Calculated properties

According to HSE06, Sc at the Hf position in HfTiNiSi2 (I-4m2, #119) (sublattice concentration 1/5) has a substitutional energy of -0.58 eV. At the PBEsol level, Re at the Ca position in triclinic CaGe2O5 (sublattice concentration 1/4) shows a substitutional energy of 9.83 eV. According to PET-OMat-S (machine-learned potential), Pt at the Ag position (6-fold site) in YAg5 (F-43m, #216) (sublattice concentration 1/20) has a substitutional energy of -0.92 eV. At the SevenNet-0 (machine-learned potential) level, Nb substituting for Zr in Y4ZrSi3 (P-31m) (1 in 4) shows a substitutional energy of 0.76 eV. According to HSE06, S at the P position (next to 1 B) in InAlBP3 (P3m1, #156) (sublattice concentration 1/27) (remark: doubtful: it includes the strain energy of another functional's geometry) has a substitutional energy of 0.39 eV. According to PBEsol, Ir at the In position (6-fold site) in Pt2In3 (P-3m1, #164) (sublattice concentration 1/18) (remark: doubtful) has a substitutional energy of 2.25 eV. According to r2SCAN, In at the Li position in trigonal LiNbO3 (sublattice concentration 1/8) has a substitutional energy of 4.35 eV. At the HSE06 level, Ge at the Al position (next to 8 Al and 4 Cu) in CuAl7 (Cm, #8) (sublattice concentration 1/42) shows a substitutional energy of 0.50 eV. At the HSE06 level, Y at the Ba position in BaC2 (C2/c, #15) (sublattice concentration 1/8) (remark: doubtful: the cell isn't fully relaxed) shows a substitutional energy of -0.23 eV. According to r²SCAN+SOC, Ge at the C position (site 2 of 8) in WSi7C8 (Pm, #6) (sublattice concentration 1/16) (remark: doubtful: it includes the strain energy of another functional's geometry) has a substitutional energy of 4.32 eV. According to HSE06, Cd substituting for In in Cu6InO8 (Fm-3m) (1 in 4) has a substitutional energy of 2.22 eV. At the HSE06 level, Ge at the Si position (site 2 of 2) in CaPd3Si2 (Imm2, #44) (sublattice concentration 1/12) shows a substitutional energy of 0.26 eV. At the PBEsol level, Ge at the Al position in PtPdAgAl (P4mm, #99) (sublattice concentration 1/8) shows a substitutional energy of 1.44 eV. According to HSE06, Co at the Mn position in Mn3Al10 (P63/mmc, #194) (sublattice concentration 1/6) (remark: doubtful: it includes the strain energy of another functional's geometry) has a substitutional energy of -1.00 eV. At the MACE-MPA-0 (machine-learned potential) level, Ag at the Au position (14-fold site) in Ca3ScAu4 (P4/mmm, #123) (sublattice concentration 1/16) shows a substitutional energy of 0.92 eV. At the r²SCAN+SOC level, Ti at the Ta position in TaNi9Sb2 (P4/mmm, #123) (sublattice concentration 1/4) (remark: doubtful: it includes the strain energy of another functional's geometry) shows a substitutional energy of -0.59 eV. At the r²SCAN+rVV10 level, Br at the Te position (site 6 of 7) in Mo3VSeTe7 (P3m1, #156) (sublattice concentration 1/21) shows a substitutional energy of -0.75 eV. According to HSE06, Au at the Cu position in CuO (P42/mmc, #131) (sublattice concentration 1/16) has a substitutional energy of 1.29 eV. According to PBEsol, Ga at the Fe position (site 1 of 2) in Fe3O4 (Amm2, #38) (sublattice concentration 1/18) (remark: doubtful: the cell isn't fully relaxed) has a substitutional energy of -0.91 eV. According to r²SCAN+D3(BJ)-ATM, Ag at the Ge position in BGO (Bi4Ge3O12) (sublattice concentration 1/6) has a substitutional energy of 7.89 eV. According to HSE06, Br at the Se position in Hf4AlC2Se (P-6m2, #187) (sublattice concentration 1/4) has a substitutional energy of 1.65 eV. According to optB88-vdW, Ir at the Ta position in KTaO3 (Pm-3m, #221) (sublattice concentration 1/7) (remark: doubtful: it includes the strain energy of another functional's geometry) has a substitutional energy of 8.82 eV. According to PBEsol, Cl at the Br position (next to 1 Ca and 2 Pb) in a sheet of Ca2PbBr6 (sublattice concentration 1/18) has a substitutional energy of -0.27 eV. According to PBEsol, Si at the Al position (site 1 of 5) in ScAl5N6 (P3m1, #156) (sublattice concentration 1/20) has a substitutional energy of 1.60 eV. According to OFR2, In at the Sb position in Y5Sb3 (P63/mcm, #193) (sublattice concentration 1/12) (remark: doubtful: it includes the strain energy of another functional's geometry) has a substitutional energy of 1.31 eV. According to HSE06, Cu at the Au position in FrKAu4P2 (I-4m2, #119) (sublattice concentration 1/16) (remark: doubtful: it includes the strain energy of another functional's geometry) has a substitutional energy of 0.25 eV. According to r2SCAN, S at the O position in CaCuO2 (P4/mmm, #123) (sublattice concentration 1/16) has a substitutional energy of 3.14 eV. According to r²SCAN+SOC, Sr at the Ca position in Ca2In8Sn (Cmmm, #65) (sublattice concentration 1/6) (remark: doubtful: it includes the strain energy of another functional's geometry) has a substitutional energy of 0.11 eV. At the r²SCAN+rVV10 level, Ga substituting for Pt (site 1 of 2) in Pt2Al (Pnma) (1 in 16) (remark: doubtful: it includes the strain energy of another functional's geometry) shows a substitutional energy of 0.27 eV. According to PBEsol, Hg at the Cd position in BeCd2O3 (Cmc21, #36) (sublattice concentration 1/16) has a substitutional energy of 1.61 eV. At the rMS-RPBEl level, Zn at the Ga position (site 3 of 4) in Ga4AlP2Sb3 (R3m, #160) (sublattice concentration 1/16) (remark: doubtful: it includes the strain energy of another functional's geometry) shows a substitutional energy of 0.19 eV. According to PET-OMat-S (machine-learned potential), Ir at the Co position in Heusler MnCo2Si (sublattice concentration 1/16) has a substitutional energy of 0.13 eV.